Calculated properties

DFT (r2SCAN) run on double perovskite Ca₂GaTaO₆, T = 300 K finished: lattice thermal conductivity = 5.7 W/(m K), isotopically pure lattice thermal conductivity = 5.7 W/(m K), lattice thermal conductivity in 100 nm grains = 4.1 W/(m K), lattice thermal diffusivity = 2.0 mm²/s, isochoric heat capacity = 2.83 MJ/(m³ K), heat capacity weighted anharmonic linewidth percent of frequency = 2.2
DFT (r2SCAN) run on SrScO(AsO4) (C2/c), at 300 K finished: lattice thermal conductivity = 2.7 W/(m K), isotopically pure lattice thermal conductivity = 2.7 W/(m K), lattice thermal conductivity in 100 nm grains = 2.3 W/(m K), lattice thermal diffusivity = 1.2 mm²/s, isochoric heat capacity = 2.28 MJ/(m³ K), heat capacity weighted anharmonic linewidth percent of frequency = 3.4